Computed values

When single Y atom on freestanding pristine monolayer 1H-MoSe₂ is calculated with HSE06+rVV10 on r²SCAN+rVV10 geometries (remark: not checked against measurements; assumes that the spin changes freely), the energy barrier for passing through the monolayer from the landing site is 1.16 eV.
When the reaction S (adatom) + Sb (top layer) → S (top layer) + Sb (adatom) (incorporation of an adatom) on clean Si(001)-2×1, with its top layer of Sb (2.36 nm² cell) is calculated with ωB97M-V//r²SCAN+rVV10 (remark: not checked against measurements), the energy of incorporation, negative when favorable is 0.20 eV.
We ran r²SCAN+rVV10 on r²SCAN geometries on a single La impurity atom in glassy SiO₂ with 1 OH group to 6 Si (charge +2, Fermi level at mid-gap, mean over cells' lowest sites) (remark: not checked against measurements; the glass is a bond-switching model; charge or spin leaves the guest in some cells) and found that its E_sol vs. bulk La is -1.62 eV and its E_sol (ref. free La atom) is -5.83 eV.
We ran harmonic transition-state theory on RPBE//rev-vdW-DF2 on the dissociation of adsorbed 1,3-cyclohexadiene into adsorbed cyclo[CH₂CHCHCHCHCH] and adsorbed H on Ir(211) (chd: 1,3-cyclohexadiene) and found that its log10 of the rate constant of the forward reaction in s⁻¹ at 200 °C is 6.3, its log10 of the rate constant of the forward reaction in s⁻¹ at 300 °C is 7.4, its log10 of the rate constant of the forward reaction in s⁻¹ at 400 °C is 8.2, its log10 k_b (s⁻¹ per site, unit coverages) at 300 °C is 4.5 and its log10 of the reactive uptake coefficient per gas-surface collision at T = 300 °C is 0.0.
When an isolated neutral Sn–Os atom pair (lowest electronic state found, classical scattering by the repulsive part of the potential, by centre-of-mass energy) is calculated with scalar-relativistic PBE0 (remark: not checked against measurements), the σ_MT(E = 100 eV) is 5.58 Å², the σ_MT(E = 300 eV) is 3.65 Å², the σ_MT(E = 1000 eV) is 2.10 Å² and the σ_MT(E = 3000 eV) is 1.19 Å².
When a single Hf adatom on Co(0001) is calculated with RPBE, the shortest distance to an Co atom at the transition state of the lowest-barrier hop is 2.33 Å, the perpendicular height at the transition state for the most favourable hop, referenced to the clean surface's highest atom is 1.85 Å, the Bader charge in the transition state (TS) of the easiest hop is 0.96 e and the Hirshfeld spin moment (absolute value) of the diffusing adatom at the top of the lowest hopping barrier is 0.61 μB.
We ran HSE06 ΔSCF on r²SCAN geometries on a Fᵢ-Sn_Ga pair in GaInO₄Zn (space group P2/m) (Ga and Zn ordered in rows, charge 0, atom: F with 1 Sn at 2.03 Å, 2 Zn at 2.04 Å and 6 O at 2.38 to 2.45 Å, part of the defect) (remark: such values missed their lab check, which had only other elements) and found that its F 1s core-level shift with respect to F_O in the +1 charge state is -1.48 eV.
We ran DFT-LDA on Y- and Ta-codoped o-HfO₂ (Pca2₁), Y at 12.5% and Ta at 12.5% of the cation sublattice (stress-free, one quasi-random Hf24Y4Ta4O64 cell) and found that its one third of the trace of the static dielectric tensor at fixed strain is 22.4, its clamped static relative permittivity along a (long axis) is 20.1, its ε_22^S (static) is 24.9 and its static dielectric constant along the polar c axis at fixed strain is 22.2.
When the gas-phase reaction AlMe2Cl → AlMe2 + Cl is calculated with a collision-limit estimate on ωB97M-V//PBE0-D3(BJ) (remark: not checked against measurements), the log10(k∞,max/s⁻¹) at 200 °C is -41.1, the log10(k∞,max/s⁻¹) at 300 °C is -31.0 and the log10(k∞,max/s⁻¹) at 400 °C is -24.0.
When a C atom (in C3NiO3; bonded to O and Ni, and to Ni of the surface; one of 2 alike) of reacted Ni(CO)4 (split into C3NiO3 (on Al and Ni) and CO (on Ni)) on bare (110) face of NiAl (coverage 1.08 per nm²) is calculated with PBEsol ΔSCF on r²SCAN+rVV10 geometries (remark: not checked against measurements; other products may be lower), the carbon 1s binding energy plus the work function of the adsorbate-free surface, relative to the 1s binding energy of carbon bonded to oxygen and nickel in Ni(CO)₄ vapor is -3.27 eV.
When bis(ethylcyclopentadienyl)ruthenium adsorbed on a full inhibitor layer of HCOOH (bound by HCOOH + NH2* → CHO2* + NH3; 4.3 per nm²), less one molecule per cell, on non-crystalline Si₃N₄ with 4.3 surface NH₂ and 4.3 surface NH per square nanometer (1.16 nm² cell) is calculated with r²SCAN+rVV10 (remark: crowded by its periodic images; one patch of a glass that a learned potential made; the slab has a lower form), the shortest distance from the molecule's C to the surface's H is 2.45 Å, the Ru height of the precursor above the pristine layer's top heavy atom is 1.8 Å and the Bader charge of the adsorbate is 0.03 e.
We ran r²SCAN+rVV10 on initially bare monoclinic HfO2(-111), after adsorbing 1.5 HBr per nm² (1.31 nm² cell) and found that its E_HOMO of the slab (vs. vacuum level) is -6.74 eV and its lowest empty electronic level of the slab, measured from vacuum is -2.55 eV.
When the reaction NiCp(NO)* → Ni(cyclo[CCHCHCHCH])(NO)* + H* on Ni/Si-terminated NiSi(111) is calculated with harmonic transition-state theory on r²SCAN+rVV10//rev-vdW-DF2 (remark: the same calculation in rev-vdW-DF2 missed its lab check on barriers), the log10 of the rate constant of the forward reaction in s⁻¹ at 200 °C is -3.2, the log10 of the rate constant of the forward reaction in s⁻¹ at 300 °C is -0.4, the log10 of the rate constant of the forward reaction in s⁻¹ at 400 °C is 1.6, the log10 k_b (s⁻¹ per site, unit coverages) at 300 °C is -2.9 and the log10 of the reactive uptake coefficient per gas-surface collision at T = 300 °C is 0.0.
We ran ωB97M-V/SMD//B3LYP-D4 on Ge–Si bond cleavage in GeH₂(SiH₃)-SiH₃ (SiGe cluster model) by HO₂⁻ in aqueous solution with the anion's O–O bond left intact (3 further explicit waters, etchant at 1 mol/L, direct path with no adduct) (remark: this method missed its lab check; no saddle was found, so a constrained structure stands in for it) and found that its electronic energy of the first transition state relative to the separated reactants (Ge-O forms and Ge-Si breaks) is 68.9 kJ/mol.
We ran r²SCAN+rVV10 on adsorbed HF on clean GaAs(110) (coverage 0.74 per nm², intact) and found that its shortest F_ads–Ga_surf bond distance is 2.32 Å and its largest change in d(F–H) from the free to the adsorbed molecule is 0.040 Å.
We ran r²SCAN molecular dynamics on the recoil ejection of SiCl from the surface of Cl-terminated Si₀.₅Ge₀.₅(100)-(2×1) (one Cl per dimer atom) (kick along the outward normal to the group SiCl as a whole, which has 3 Si-Ge bonds to the surface and whose Si lies 2.03 Å below the highest atom, 1.22 nm² cell at 0 K, one trajectory after a recoil of 7.69 eV) and found that its potential energy gained by the system at time 12.38 fs is 1.10 eV, its potential energy gained by the system at time 24.25 fs is 2.81 eV, its potential energy gained by the system at time 37.85 fs is 4.15 eV, its potential energy gained by the system at time 54.86 fs is 4.80 eV, its potential energy gained by the system at time 74.87 fs is 4.77 eV and its potential energy gained by the system at time 98.87 fs is 5.14 eV.